Calculated properties

Calculations on an ordered monolayer of the thiol C8H18S (R-SH → RS* + ½ H2, R = octyl) on pristine (111) facet of Au (3.92 molecules per nm², 2 per cell) with rev-vdW-DF2 (remark: not checked against measurements; without the metal adatoms that real thiolates bind; without the herringbone reconstruction) yield a reaction energy per molecule (from the uncoated surface and the gas, negative if favourable) of -1.16 eV and a reaction energy per area (from the uncoated surface and the gas, negative if favourable) of -4.6 eV/nm².

With BEEF-vdW on rev-vdW-DF2 geometries, we obtain for an ordered monolayer of the sulfonic acid C6H6O3S (R-SO3H → RSO3* + H*, R = phenyl, H* on a surface anion) on unmodified WO$_{3}$(001) in the monoclinic phase (1.84 molecules per nm², 1 per cell) (remark: not checked against measurements; protons moved, so the layer isn't quite the equation's product) a reaction energy per molecule (from the uncoated surface and the gas, negative if favourable) of -1.04 eV.

With r2SCAN+rVV10 on rev-vdW-DF2 geometries, we obtain for an ordered monolayer of the carboxylic acid C5H10O2 (R-COOH → RCOO* + H*, R = butyl, H* on a surface anion) on clean alpha-Al$_{2}$O$_{3}$ (0001) (2.56 molecules per nm², 1 per cell) (remark: not checked against measurements) a reaction energy per molecule (from the uncoated surface and the gas, negative if favourable) of -2.82 eV.

Calculations on an ordered monolayer of the phosphonic acid C8H19O3P (R-PO(OH)2 → RPO3* + H2, R = octyl) on bare W(110) (3.54 molecules per nm², 1 per cell) with rev-vdW-DF2 (remark: not checked against measurements) yield a reaction energy per molecule (from the uncoated surface and the gas, negative if favourable) of -3.89 eV, a reaction energy per area (from the uncoated surface and the gas, negative if favourable) of -13.8 eV/nm² and a work function of the uncoated surface of 5.07 eV.

Calculations on an ordered monolayer of the silanetriol C12H25F3O3Si (O-H* + R-Si(OH)3 → O-Si(OH)2R* + H2O, R = 12,12,12-trifluorododecyl) on (0001)-oriented alpha-quartz SiO$_{2}$ substrate with 9.7 geminal surface hydroxyls per nm² (4.87 molecules per nm², 1 per cell) with BEEF-vdW on rev-vdW-DF2 geometries (remark: not checked against measurements; the silanes aren't cross-linked; includes a rearrangement of the surface) yield a reaction energy per molecule (from the uncoated surface and the gas, negative if favourable) of -0.76 eV.

With rev-vdW-DF2, we obtain for an ordered monolayer of the phosphonic acid C11H25O3P (R-PO(OH)2 → RPO3H* + ½ H2, R = undecyl) on pristine (100) facet of Cu (3.94 molecules per nm², 1 per cell) (remark: not checked against measurements) a reaction energy per molecule (from the uncoated surface and the gas, negative if favourable) of -2.44 eV, a reaction energy per area (from the uncoated surface and the gas, negative if favourable) of -9.6 eV/nm² and a work function of the uncoated surface of 4.84 eV.

With optB88-vdW on rev-vdW-DF2 geometries, we obtain for an ordered monolayer of the amine C12H27N (R-NH2 → RNH2*, R = dodecyl) on pristine (110) facet of Mo (3.58 molecules per nm², 1 per cell) (remark: not checked against measurements) a reaction energy per molecule (from the uncoated surface and the gas, negative if favourable) of -2.47 eV.

With optB88-vdW on rev-vdW-DF2 geometries, we obtain for an ordered monolayer of the amine C6H7N (R-NH2 → RNH2*, R = phenyl) on unmodified HfO$_{2}$($\bar{1}$11) in the monoclinic phase (2.29 molecules per nm², 1 per cell) (remark: not checked against measurements) a reaction energy per molecule (from the uncoated surface and the gas, negative if favourable) of -1.83 eV.

Calculations on an ordered monolayer of the sulfonic acid C18H38O3S (R-SO3H → RSO3* + H*, R = octadecyl, H* on a surface anion) on bare anatase TiO2(101) (3.45 molecules per nm², 2 per cell) with rev-vdW-DF2 (remark: not checked against measurements) yield a reaction energy per molecule (from the uncoated surface and the gas, negative if favourable) of -3.17 eV and a reaction energy per area (from the uncoated surface and the gas, negative if favourable) of -10.9 eV/nm².

With r2SCAN+rVV10 on rev-vdW-DF2 geometries, we obtain for an ordered monolayer of the amine C8H19N (R-NH2 → RNH2*, R = octyl) on unmodified ZrO$_{2}$($\bar{1}$11) in the monoclinic phase (2.25 molecules per nm², 1 per cell) (remark: not checked against measurements) a reaction energy per molecule (from the uncoated surface and the gas, negative if favourable) of -2.04 eV.

Calculations on an ordered monolayer of the carboxylic acid C12H24O2 (R-COOH → RCOO* + ½ H2, R = undecyl) on pristine (0001) facet of Ru (5.29 molecules per nm², 1 per cell) with BEEF-vdW on rev-vdW-DF2 geometries (remark: not checked against measurements) yield a reaction energy per molecule (from the uncoated surface and the gas, negative if favourable) of -1.70 eV and a work function of the uncoated surface of 5.23 eV.

Calculations on an ordered monolayer of the carboxylic acid C9H18O2 (R-COOH → RCOO* + H*, R = octyl, H* on a surface anion) on bare Cu2O(111) (4.84 molecules per nm², 3 per cell) with rev-vdW-DF2 (remark: not checked against measurements; a non-stoichiometric surface may be more stable; not every molecule is bonded to the surface; protons moved, so the layer isn't quite the equation's product; includes a rearrangement of the surface) yield a reaction energy per molecule (from the uncoated surface and the gas, negative if favourable) of -1.87 eV and a reaction energy per area (from the uncoated surface and the gas, negative if favourable) of -9.1 eV/nm².